First-principles data

## strontium manganese oxide (Sr5Mn5O13) (space group P4/m)
r²SCAN+U results
bulk modulus: 134 GPa

## copper zinc vanadium oxide (Cu3ZnV4O14) (space group P1), temperature: 100
Boltzmann equation in r²SCAN+U results
remark: without scattering by spins
mean lattice thermal conductivity at 100 K by the Boltzmann equation in r2SCAN+U: 3.70 W/(m K)

## Cu2MgSiSeS3 (space group Pmn21), (010) surface plane
r2SCAN results
surface energy: 0.27 J/m²

## calcium mercury zinc sulfide (CaHgZn2S4) (space group I-42m)
r2SCAN results
density: 4.41 g/cm³
energy above competing phases: 132 meV/atom
cohesive energy: 3.19 eV/atom